Within DFT-r2SCAN, the (11-20) face of Ga2Mg3S6 (space group R3, rhombohedral) (outermost layer MgS2, subsurface 2 Mg, from the bulk band edges) is found to have a CBM depth below vacuum of 3.56 eV.
The (001) face of Sn2MgF6 (space group P2_1/c, monoclinic) (outermost layer Sn, subsurface F, from the bulk band edges) was studied in DFT-r2SCAN, where its CBM depth below vacuum equals 2.27 eV.